Computed values

We ran MS0 on β-nickel diphosphate and found that its largest atomic spin magnetic moment is 1.765 μB.